Computed values

Crystal	Case	Method	Remark	Result
F on O's site in amorphous InGaZnO4	at an O site originally bonded to Ga at 1.85 Å, Ga at 1.86 Å, Zn at 2.11 Å	HSE06 (relaxed in HSE06)	a learned potential made the glass; not checked against measurements; one site in one model; includes a lasting rearrangement of the glass	E_CBM - E(1+/1-) 0.05 eV
O interstitial in 2:1:1 (In:Ga:Zn) amorphous In-Ga-Zn oxide	at a site where it rests at charge 0 as a peroxide ion, with O bonded to Ga at 1.87 Å, In at 2.22 Å, and O bonded to Zn at 2.12 Å, In at 2.13 Å, In at 2.50 Å	DD-PBE0	a learned potential made the glass; not checked against measurements, and a related check on crystals missed; one site in one model; includes a lasting rearrangement of the glass	E_CBM - E(0/2-) 1.37 eV; E(0/2-) - E_VBM 1.94 eV
O interstitial in 2:1:3 (In:Ga:Zn) amorphous In-Ga-Zn oxide	at a site where it rests at charge 0 as a peroxide ion, with O bonded to In at 2.16 Å, In at 2.25 Å, In at 2.29 Å, and O bonded to Zn at 2.07 Å, Zn at 2.10 Å	r2SCAN	a learned potential made the glass; not checked against measurements, and a related check on crystals missed; a single hole may be bound too weakly; one site in one model; includes a lasting rearrangement of the glass; a lower form of another sort isn't counted	E_CBM - E(1-/2-) 0.97 eV; E(1-/2-) - E_VBM 0.16 eV
H interstitial in 5:1:6 (In:Ga:Zn) amorphous In-Ga-Zn oxide	162-atom sample no. 5	r2SCAN	a learned potential made the glass; not checked against measurements; the RPA puts such levels lower in energy; the trap may ionise in a larger cell	energy of the conduction band minimum relative to the (+1/-1) transition level, between each charge state's most favourable site -0.78 eV
O interstitial in 3:1:2 (In:Ga:Zn) amorphous In-Ga-Zn oxide	at a site where it rests at charge 0 as a peroxide ion, with O bonded to In at 2.12 Å, In at 2.20 Å, and O bonded to Zn at 2.03 Å, In at 2.19 Å, In at 2.27 Å	HSE06 (relaxed in HSE06)	a learned potential made the glass; not checked against measurements, and a related check on crystals missed; one site in one model	E_CBM - E(0/1-) 0.71 eV; E_CBM - E(1-/2-) 0.86 eV; E(0/2-) - E_VBM 1.40 eV; E(0/1-) - E_VBM 1.48 eV; E(1-/2-) - E_VBM 1.33 eV
interstitial H in amorphous In-Ga oxide (In:Ga = 2:1)	mean over samples	HISS	a learned potential made the glass; not checked against measurements	position of the (+1/-1) defect level below the bottom of the conduction band (energetically most favourable site for each charge, hydride centres only at -1) -0.72 eV
F dopant at the O site of amorphous Ga-Zn-O with cation ratio Ga:Zn = 5:1	at an O site originally bonded to Ga at 1.85 Å, Ga at 1.86 Å, Ga at 1.96 Å	HISS	a learned potential made the glass; not checked against measurements; one site in one model; may include the glass's own relaxation	E_CBM - E(1+/1-) 0.18 eV
F on O's site in amorphous In-Ga-Zn oxide (In:Ga:Zn = 1:3:6)	at an O site originally bonded to Ga at 1.83 Å, Zn at 1.94 Å, Zn at 1.94 Å, Zn at 2.40 Å	DD-PBE0	a learned potential made the glass; not checked against measurements; one site in one model	E_CBM - E(1+/1-) -0.19 eV
N dopant at the O site of amorphous In-Ga-O with cation ratio In:Ga = 3:1	at an O site originally bonded to Ga at 1.89 Å, Ga at 1.98 Å, In at 2.15 Å, In at 2.45 Å	HSE06	a learned potential made the glass; not checked against measurements, and a related check on crystals missed; a single hole may be bound too weakly; one site in one model	E_CBM - E(1+/0) -0.08 eV; E_CBM - E(0/1-) 0.71 eV; E(1+/0) - E_VBM 2.34 eV; E(0/1-) - E_VBM 1.56 eV
N on O's site in amorphous Ga2O3	at an O site originally bonded to Ga at 1.83 Å, Ga at 1.93 Å, Ga at 1.95 Å	DD-PBE0	a learned potential made the glass; not checked against measurements, and a related check on crystals missed; one site in one model	E_CBM - E(1+/1-) 2.17 eV; E(1+/1-) - E_VBM 2.79 eV
N_O defect in a-In-Ga-Zn-O with a cation ratio of In:Ga:Zn = 1:2:1	at an O site originally bonded to Ga at 1.82 Å, Ga at 1.85 Å, Ga at 2.09 Å	DD-PBE0	a learned potential made the glass; not checked against measurements, and a related check on crystals missed; a single hole may be bound too weakly; one site in one model; includes a lasting rearrangement of the glass	E_CBM - E(1+/0) 0.66 eV; E_CBM - E(0/1-) 1.34 eV; E(1+/0) - E_VBM 2.97 eV; E(0/1-) - E_VBM 2.29 eV
O interstitial in 1:1:2 (In:Ga:Zn) amorphous In-Ga-Zn oxide	at a site where it rests at charge 0 as a peroxide ion, with O bonded to Ga at 2.13 Å, Zn at 2.16 Å, In at 2.22 Å, and O bonded to Ga at 1.91 Å, Zn at 2.10 Å, Zn at 2.11 Å	HISS	a learned potential made the glass; not checked against measurements, and a related check on crystals missed; a single hole may be bound too weakly; one site in one model; includes a lasting rearrangement of the glass	E_CBM - E(1-/2-) 1.69 eV; E(1-/2-) - E_VBM 1.64 eV